Pd3(AsO4)2 (P-1), (001) surface, ending in O over PdO / r2SCAN meta-GGA / surface formation energy: 0.67 J/m^2
Cu(OH)F(1 1 -1) (P2₁/c, monoclinic), terminated by F over Cu / r2SCAN+rVV10 / F surface-atom displacement along the outward normal, referenced to the slab center: -0.10 Å
ZrTaSb (zirconium tantalum antimonide) (I4/mmm, tetragonal), (1 1 0) face, terminated by half a plane of Ta over ZrSb / r2SCAN meta-GGA / Ta surface-atom displacement along the outward normal, referenced to the slab center: -0.26 Å
intermetallic Sc₂CoIn (P4/mmm, tetragonal), Co_In–In_Co double antisite, charge: 0 / r2SCAN meta-GGA / energy required to interchange two atoms on nearby lattice sites: 1.16 eV
ZnSnSbAs (Cc, monoclinic), O incorporated on the Sb sublattice (O_Sb), in the growth that favours it most / r2SCAN+rVV10 with HSE06 band edges / defect formation energy at the valence band maximum (q = +1): 2.08 eV / defect formation energy at the valence band maximum (q = 0): 2.32 eV / defect formation energy at the valence band maximum (q = -1): 2.35 eV / defect formation energy at the valence band maximum (q = -2): 3.14 eV / defect formation energy at the valence band maximum (q = -3): 3.97 eV
ZnV₀.₅Fe₁.₅O₄ (Fd-3m, cubic), disordered solid solution / r2SCAN+U / mean abs. μ_spin in Fe spheres: 3.99 μ_B / mean abs. μ_spin in V spheres: 1.50 μ_B / mean abs. μ_spin in O spheres: 0.14 μ_B
YMn2Si2 (I4/mmm), (103) surface, ending in Mn over Si / r2SCAN meta-GGA / mean in-plane tensile surface stress: -0.6 N/m
Ca₂Bi₂O₅ (calcium bismuth oxide) (P2₁/c, monoclinic), Bi_Ca–Ca_Bi double antisite, charge: 0 / r2SCAN meta-GGA / energy required to interchange two atoms on nearby lattice sites: 0.59 eV